Formula & Space group & System & Method & Result \\
\hline
orthorhombic Ti$_{2}$Ru & #63 & (010) face, d$_{slab}$ = 13.2 Å & r2SCAN+SOC & work function 4.41 eV \\
trigonal Ti$_{2}$AgAl$_{3}$ & #156 & Hf replacing Ti (site 2 of 2), 1 of 8 replaced & GGA-PBEsol & density of states within about 0.4 eV of the Fermi level 0.698 states/eV per atom \\